Calculated properties

Ag3Cd2F7 [I4/mmm, tetragonal], under 16 GPa by PBEsol -> volume 12.8 Å³/atom
Si4TaZr5 [P4/m, tetragonal], -1.2% (001) biaxial strain by r2SCAN -> strain normal to the (001) plane 1.007 %
S3SrY2 [P-3m1, trigonal], P3m1 ordering, 33% unlike pairs by r2SCAN+rVV10 (remark: doubtful: it includes the strain energy of another functional's geometry) -> energy relative to the P-3m1 order with 33% unlike pairs 4.511 meV/atom
Al4Cr3V [P4/mmm, tetragonal] by r2SCAN -> volume 14.2 Å³/atom
Al3Co3Nb2 [P4mm, tetragonal] by HSE06 -> calculated band gap 0.00 eV
CuO8V3 [C2/m, monoclinic], +1% (010) biaxial strain by r2SCAN (remark: doubtful: the result may have an error that comes from the set-up or the analysis) -> net magnetic moment 0.15 μB/atom
Al4SiC4 [P63mc], +2% uniaxial strain along [0001] by PBEsol -> energy relative to the unstrained cell 4.978 meV/atom, uniaxial stress, positive in tension 7.017 GPa
STeTi [P3m1, trigonal], +1.2% (0001) biaxial strain by r2SCAN -> density of states within about 0.2 eV of the Fermi level 0.378 states/eV per atom
As2Mo [Cmc2_1, orthorhombic], under 3 GPa by HSE06 -> density of states within about 0.2 eV of the Fermi level 0.091 states/eV per atom
InPd3Sc4 [R-3m, rhombohedral] by OFR2 -> volume 18.6 Å³/atom
Co2CuFeGe8La4 [Cm, monoclinic] by MS-B86bl -> density of states within about 0.4 eV of the Fermi level 0.516 states/eV per atom
MnPt2Zr [P4/mmm, tetragonal] by WC -> density of states within about 0.2 eV of the Fermi level 0.577 states/eV per atom, mean Fermi velocity 3.951 10⁵ m/s, spin polarisation near the Fermi level -79.26 %, largest spin moment on one atom 2.862 μB, orbital moment of the most magnetic element 0.041 μB
CsCl-type AuSc by PBEsol -> calculated band gap 0.00 eV; vs experiment: band gap = 0 eV (CsCl type, a metal, no gap)
BaF6Ni [R-3m, rhombohedral], ε_biax = +4.5% in the (0001) plane, all other strains zero by DD-r2SCANH -> calculated smallest direct gap 6.274 eV
SiN2 [Pa-3], -2.4% uniaxial strain along [001] by LDA -> calculated band gap 5.27 eV
Cl3Si [R-3, rhombohedral], under 0.5 GPa by HSEsol -> calculated smallest direct gap 6.434 eV, median energy of the optical transitions 10.99 eV
As2Mg2O8Sr [R-3, rhombohedral] by TASK (remark: doubtful) -> hole mass (harmonic mean over directions) 3.454 m_e
FeNi4SnZn2 [P4/mmm, tetragonal] by LDA (remark: not the ground state; without LO-TO splitting) -> highest zone-center phonon frequency 271 cm-1
Mn7Ge [Fm-3m] by PBEsol (remark: doubtful) -> elastic constant C44 154.7 GPa, largest spin moment on one atom 1.759 μB, Poisson's ratio (Hill average) 0.332
Hg2Zn5S5Se2 [R3m] by HSE06 -> calculated smallest direct gap 1.720 eV
MnRh [Pm-3m, cubic] by PBEsol -> density 9.829 g/cm³, mean distance to the nearest neighbour 2.587 Å, lattice constant a 2.988 Å, mean distance from the Mn site to its first shell of neighbours 2.705 Å; vs experiment: a = 3.051 Å (β (CsCl type), quenched from 900/550 °C)
HfVZr3S10 [P3m1] by HSE06+D3(BJ) -> largest spin moment on one atom 1.189 μB
CoIrRu [Pmm2, orthorhombic] by vdW-DF2 -> density of states within about 0.2 eV of the Fermi level 1.331 states/eV per atom, spin polarisation near the Fermi level -0.34 %, largest spin moment on one atom 1.087 μB
chalcopyrite AuInTe2 by optB86b-vdW -> calculated band gap 0.00 eV
F3In2 [C2/m, monoclinic] by PBEsol (remark: without LO-TO splitting) -> highest zone-center phonon frequency 372 cm-1
O6Os2Sr [P6_3/mcm, hexagonal] by N12 -> shear modulus (Hill average) 34.69 GPa, Young's modulus (Hill average) 93.56 GPa, elastic constant C11 208.8 GPa, elastic constant C12 133.8 GPa, elastic constant C13 60.17 GPa, elastic constant C33 104.1 GPa
MgO5Te2 [C2/c, monoclinic] by r2SCAN -> hole mass (harmonic mean over directions) 3.475 m_e
Se5Ta2 [Pmmn, orthorhombic], -3% (001) biaxial strain by r2SCAN+D3(BJ) -> mean electron effective mass 0.31 m_e
CGe13Si2 [P3m1, trigonal], +2% (0001) biaxial strain by PBEsol -> density of states within about 0.4 eV of the Fermi level 0.094 states/eV per atom, energy relative to the unstrained cell 9.090 meV/atom, mean in-plane stress, positive in tension 3.400 GPa
O7Ti2V2 [Fd-3m, cubic], at the lattice parameters of Al2Ti2O7 by rSCAN -> largest spin moment on one atom 1.924 μB
AgBr12Sb2 [P-1, triclinic], +1.2% (001) biaxial strain by r2SCAN+D3(BJ) -> longest distance from Br to its first shell of neighbours 2.753 Å, strain normal to the (001) plane -1.163 %
BaGd2Te3 [C2/m] by PET-OMat-S (machine-learned potential) -> volume 34.6 Å³/atom